Simulation summary

rhombohedral Ca<sub>2</sub>ZnAl<sub>3</sub> (R-3m) by r2SCAN → E<sub>form</sub> -0.34 eV per atom
Ca3Al (Fm-3m) by r2SCAN → E<sub>form</sub> -0.05 eV per atom
orthorhombic carbon disulfide (Cmce) by r2SCAN+D4 → E<sub>form</sub> 0.30 eV per atom
orthorhombic ZrMnP (Pnma) by PBE → E<sub>form</sub> -1.05 eV per atom
quaternary Heusler MnFeCoGa (F-43m) by r2SCAN → E<sub>form</sub> -0.07 eV per atom
orthorhombic CsCdSb (Cmcm) by r2SCAN+rVV10 → E<sub>form</sub> -0.50 eV per atom
hexagonal Fe<sub>2</sub>Ge (P6/mmm) by r2SCAN → E<sub>form</sub> 0.25 eV per atom
LaOs2P2 (P4/nmm) by r2SCAN → E<sub>form</sub> -0.80 eV per atom
hexagonal KCuTe (P6<sub>3</sub>/mmc) by PBE → E<sub>form</sub> -0.59 eV per atom
orthorhombic LiNiVF<sub>7</sub> (C222<sub>1</sub>) by r2SCAN+U → E<sub>form</sub> -2.82 eV per atom
NaCo2O4 (Pmma) by r2SCAN+U → E<sub>form</sub> -1.31 eV per atom
CsMgPdF5 (Pnma) by r2SCAN+rVV10 → E<sub>form</sub> -2.80 eV per atom
orthorhombic Ba<sub>12</sub>Mg<sub>3</sub>Ir<sub>2</sub> (Immm) by r2SCAN → E<sub>form</sub> -0.09 eV per atom
orthorhombic TlCuThTe<sub>3</sub> (Cmcm) by r2SCAN+rVV10 → E<sub>form</sub> -0.86 eV per atom
MgIn (R-3m) by r2SCAN → E<sub>form</sub> -0.12 eV per atom
trigonal ZnHfS<sub>3</sub> (P3m1) by r2SCAN+rVV10 → E<sub>form</sub> -1.35 eV per atom
KTl2Ag3S3 (P21/m) by r2SCAN+rVV10 → E<sub>form</sub> -0.42 eV per atom
tetragonal HfCo<sub>2</sub>Si<sub>2</sub> (I4/mmm) by r2SCAN → E<sub>form</sub> -0.69 eV per atom
monoclinic Hf<sub>5</sub>Sn<sub>2</sub>S<sub>12</sub> (C2/m) by PBE → E<sub>form</sub> -1.31 eV per atom
Rb5InPb8 (R-3m) by r2SCAN+rVV10 → E<sub>form</sub> -0.30 eV per atom
cubic NbRhSb (F-43m) by r2SCAN → E<sub>form</sub> -0.44 eV per atom
rhombohedral Ag<sub>3</sub>S<sub>8</sub> (R-3) by PBE → E<sub>form</sub> 0.08 eV per atom
triclinic Au<sub>2</sub>ReBr<sub>6</sub> (P-1) by r2SCAN+rVV10 → E<sub>form</sub> -0.20 eV per atom
cubic Sc<sub>3</sub>Ni<sub>2</sub>Si (Fd-3m) by r2SCAN → E<sub>form</sub> -0.62 eV per atom
KBaAg2Te4 (P4mm) by r2SCAN+rVV10 → E<sub>form</sub> -0.87 eV per atom
Li5Ni8Al5O18 (C2/m) by r2SCAN+U → E<sub>form</sub> -2.23 eV per atom
orthorhombic Li<sub>2</sub>MnVO<sub>4</sub> (Imma) by r2SCAN+U → E<sub>form</sub> -2.29 eV per atom
hexagonal Ca<sub>6</sub>Lu<sub>3</sub>Ir (P6<sub>3</sub>/mmc) by r2SCAN → E<sub>form</sub> -0.17 eV per atom
monoclinic Cu<sub>2</sub>SiSe<sub>3</sub> (Cc) by r2SCAN → E<sub>form</sub> -0.35 eV per atom
Tl2HgGeS4 (Pmn21) by r2SCAN → E<sub>form</sub> -0.39 eV per atom
MnGa2F8 (P-1) by r2SCAN+rVV10 → E<sub>form</sub> -2.88 eV per atom
orthorhombic HfSnO<sub>4</sub> (Cmmm) by HSE06 → E<sub>form</sub> -2.64 eV per atom